First-principles data

DFT (r2SCAN) gives Au migration by the interstitial mechanism in RuSi (Pm-3m) (remark: not checked against measurements; sensitive to the numerical settings) a migration barrier (in all three dimensions) of 1.15 eV and a solution energy at the highest saddle (against bulk Au) of 9.82 eV. optB86b-vdW on r2SCAN geometries gives vanadium diffusion by exchange with a vacancy in Ti2CN (I41/amd) (ordered compound, not a random alloy, X_Ti–V_Ti pair (X = migrating atom)) (remark: not checked against measurements; activation energies built on it missed their lab check) a migration barrier (in all three dimensions) of 4.30 eV and a top of the highest hop in which the guest moves (above the lowest guest-vacancy pair) of 4.30 eV. DFT (r2SCAN) predicts that diffusion of the interstitial F in bulk CsCl-type RuAl (remark: not checked against measurements) has a migration barrier of 0.12 eV. PBEsol on r2SCAN geometries predicts that Re diffusion by exchange with a vacancy in intermetallic OsAl (Pm-3m) (on the Al sublattice, in a pair with one Al vacancy) (remark: not checked against measurements; activation energies built on it missed their lab check) has a migration barrier (in all three dimensions) of 5.40 eV and a top of the highest hop in which the guest moves (above the lowest guest-vacancy pair) of 5.40 eV. DFT (PBEsol) predicts that diffusion of the pair of substitutional B and a vacancy on Si sites along the (103)[010] symmetric tilt grain boundary in C11b WSi2 (remark: not checked against measurements) has a migration barrier (along [010]) of 1.44 eV, a migration barrier (along [-301]) of 2.09 eV, a migration barrier in the easiest direction minus the bulk's of 0.75 eV and a migration barrier in the easiest direction minus the bulk's, plus the segregation energy of -0.89 eV. optB86b-vdW on r2SCAN geometries gives diffusion of interstitial Rh in titanium carbide TiC (Fm-3m) (remark: not checked against measurements) a migration barrier (in all three dimensions) of 1.69 eV, a solution energy at the highest saddle (against bulk Rh) of 8.54 eV, an energy of the true interstitial above the lowest form, where it takes a host atom's site of 1.66 eV and a migration barrier as a true interstitial, never resting on a host atom's site of 0.44 eV. PBEsol on r2SCAN geometries predicts that Mo diffusion by exchange with a vacancy in intermetallic Ni2Al3 (P-3m1) (on the Al sublattice, in a pair with one Al vacancy) (remark: not checked against measurements; a lower resting form in this method isn't counted; activation energies built on it missed their lab check) has a migration barrier (within the (001) plane) of 0.92 eV, a upper bound on the migration barrier (in all three dimensions) of 1.23 eV and a top of the highest hop in which the guest moves (above the lowest guest-vacancy pair) of 1.01 eV. DFT (r2SCAN) gives diffusion of interstitial Cu in tantalum nitride TaN (P-62m) (remark: not checked against measurements) a migration barrier (along [001]) of 2.18 eV, a migration barrier (in all three dimensions) of 2.84 eV, an energy of the true interstitial above the lowest form, where it takes a host atom's site of 0.54 eV and a migration barrier as a true interstitial, never resting on a host atom's site of 1.65 eV. DFT (r2SCAN) gives Bi diffusion by exchange with a vacancy in vanadium nitride VN (P-6m2) (on the N sublattice, in a pair with one N vacancy) (remark: not checked against measurements; a structure wasn't relaxed in its final electronic state; an upper bound; activation energies built on it missed their lab check) a migration barrier (in all three dimensions) of 4.32 eV and a top of the highest hop in which the guest moves (above the lowest guest-vacancy pair) of 1.33 eV. DFT (r2SCAN) predicts that diffusion of interstitial In in nickel silicide NiSi2 (Fm-3m) (remark: not checked against measurements) has a migration barrier (in all three dimensions) of 2.29 eV and a solution energy at the highest saddle (against bulk In) of 7.62 eV. DFT (r2SCAN) gives Hf diffusion by exchange with a vacancy in Re (P63/mmc) (on the Re sublattice, in a pair with one Re vacancy) (remark: not checked against measurements) a migration barrier (within the (001) plane) of 1.68 eV, a upper bound on the migration barrier (in all three dimensions) of 1.77 eV, a top of the highest hop in which the guest moves (above the lowest guest-vacancy pair) of 0.13 eV and a solute-vacancy binding energy (positive if they attract) of 0.54 eV. optB86b-vdW on r2SCAN geometries predicts that Zn migration by the interstitial mechanism in W2C (P-31m) (remark: not checked against measurements) has a migration barrier (within the (001) plane) of 1.60 eV, a migration barrier (in all three dimensions) of 2.90 eV and a solution energy at the highest saddle (against bulk Zn) of 5.62 eV. PBEsol on r2SCAN geometries gives Mo migration by the vacancy mechanism in HfC (Fm-3m) (on Hf's site, paired with a vacancy of Hf) (remark: not checked against measurements; a lower path may be missing; activation energies built on it missed their lab check) a migration barrier (in all three dimensions) of 5.84 eV and a top of the highest hop in which the guest moves (above the lowest guest-vacancy pair) of 5.84 eV. rev-vdW-DF2 gives diffusion of the interstitial H in bulk Al3Sc (remark: the same calculation in r2SCAN missed its lab check) a migration barrier of 0.15 eV.